Crystal  Space group  Functional  ρ_calc [g cm⁻³]  Energy above the lowest-energy combination of other phases [meV/atom]  Cohesive energy (E_coh) [eV atom⁻¹]  DOS at E_F [per eV per atom]
B2GaMo2  P4/mbm, #127  r²SCAN  8.60  160  5.55  0.50